Compound; Space group; Theory; Result
NiTi4O20P4; P21/c; HSE06; "largest magnitude of the magnetisation integrated over one Ni-centred atomic sphere 1.78 Bohr magnetons; largest magnitude of the magnetisation integrated over one O-centred atomic sphere 0.82 Bohr magnetons"
Ga4AgBa3; Pmmn; r²SCAN; Fermi-level density of states 0.33 per eV per atom
Pd3Na2S4; Fddd; r²SCAN; "electron effective mass m_e* along the b direction 0.70 mₑ; electron effective mass along c 0.74 mₑ; electron effective mass along [100] 2.5 mₑ"
Fe2SrBa2O6; I4/mmm; r²SCAN+U; "elastic shear modulus 53.4 GPa; Young modulus 138 GPa; Poisson's ratio ν 0.29; density 5.78 g/cm^3; B 108 GPa; universal elastic anisotropy (A_U) 1.1"
Ni3TiS4; P-43m; r²SCAN + SOC; "orbital moment μ_L of Ni with magnetisation parallel to [1 −1 0] 0.069 Bohr magnetons; orbital moment μ_L of Ti with magnetisation parallel to [1 −1 0] -0.003 Bohr magnetons; orbital moment of Ni for c-axis magnetisation 0.068 Bohr magnetons; orbital moment of Ti for c-axis magnetisation 0.000 Bohr magnetons"
C4H6ClN3Zn; P21/c; r²SCAN+rVV10; ΔH_f -0.3 eV/atom
CaAgIn2; Cmcm; r²SCAN; "elastic shear modulus 31.8 GPa; Young modulus 80.0 GPa; Poisson's ratio ν 0.26; density 6.51 g/cm^3; B 55.3 GPa; universal elastic anisotropy (A_U) 0.45"
Cs4HTeCl; I4mm; HSE06; theoretical energy band gap 2.8 eV
EuLi4N2; I41/amd; r²SCAN; "average Bader volume of Li 3.6 Å³; average Bader volume of Eu 22.6 Å³; average Bader volume of N 27.9 Å³"
C6H14CuO8; P21/c; r²SCAN+rVV10; "occupation n_3d per Cu atom 9.2; centroid of the occupied Cu 3d PDOS (E_VBM = 0) -1.99 eV; occupation n_1s per H atom 0.6; centroid of the occupied H 1s PDOS (E_VBM = 0) -6.06 eV; occupation n_2p per C atom 2.5; centroid of the occupied C 2p PDOS (E_VBM = 0) -6.05 eV"
Ba2AgIn; P4/mmm; r²SCAN; "occupation n_5p per Ba atom 6.0; DOS-weighted average of E − E_F over occupied Ba 5p states -14.14 eV; occupation n_4d per Ag atom 9.9; DOS-weighted average of E − E_F over occupied Ag 4d states -4.59 eV; occupation n_5s per In atom 1.7; DOS-weighted average of E − E_F over occupied In 5s states -5.00 eV"
C4H12Cu3Mo2N2O10; P-1; r²SCAN+U+rVV10; energy separation to the next valence band of the same spin 0.10 eV